r2SCAN gives GeSiC (010) in Cm, #8 (9.9 Å slab) (remark: doubtful: the cells may differ in a second way, such as a distortion that only some of them made, so their differences needn't come from the stated change) a specific surface energy of 1.19 J/m².

PBEsol predicts that the (111) surface of UIr3 in Pm-3m (4.6 Å film) has a specific surface energy of 2.38 J/m².

SevenNet-l3i5 (machine-learned potential) gives InCu$_{3}$O$_{2}$ (110) in Cmce, #64 (4.6 Å slab) a specific surface energy of 0.41 J/m².

PET-OMat-S (machine-learned potential) predicts that Rb$_{2}$CuAuCl$_{6}$ (100) in I4/mmm, #139 (10.5 Å slab) has a specific surface energy of 0.08 J/m².

PET-OMat-S (machine-learned potential) predicts that FeCo$_{5}$Al$_{4}$ (110) in P4/mmm, #123 (8.0 Å slab) has a specific surface energy of 2.14 J/m².

r²SCAN+SOC gives TaNb$_{8}$ (100) in I4/mmm, #139 (9.8 Å slab) (remark: doubtful: it includes the strain energy of another functional's geometry) a specific surface energy of 2.42 J/m².

optB88-vdW gives Ca$_{2}$PF (100) in Pmmn, #59 (9.6 Å slab) a specific surface energy of 1.44 J/m².

HSE06 gives Ba$_{2}$Ag$_{2}$S$_{2}$Se (001) in C2/m, #12 (5.9 Å slab) a specific surface energy of 0.27 J/m².